Computed values

According to r²SCAN, Er2SrO4 (space group Pnma, no. 62) has a BTE-calculated LTC along the a axis at room temperature using r2SCAN of 3.62 W/mK, a r2SCAN lattice thermal conductivity κ_L in the b direction at room temperature from the phonon Boltzmann equation of 9.27 W/mK, a κ_ph ∥ c (300 K, BTE, r2SCAN) of 3.50 W/mK, a thermal-conductivity-weighted median phonon mean free path at room temperature from r2SCAN BTE calculations of 29.5 nm, an isotope-pure κ_ph at room temperature, averaged over directions (BTE, r2SCAN) of 5.50 W/mK and a four-phonon (4ph) share of scattering among the phonons responsible for heat transport at room temperature from the Peierls–Boltzmann equation in r2SCAN of 6.9 %.